RS-DDH run on Rb2K3AuO2Te (Pmm2) finished: calculated band gap = 3.51 eV
PBEsol run on K6Au2SeS3 (R3) finished: bulk modulus = 21 GPa
OFR2 run on Cs2CaCl2I2 (I4/mmm) finished: volume = 39.1 Å³/atom
PBEsol run on sodium iodate (R3m) finished: static dielectric constant = 9.2